Computed values

r²SCAN gives tetragonal GeO2 a relative energy vs. the Pa-3 polymorph of -237.6 meV/atom.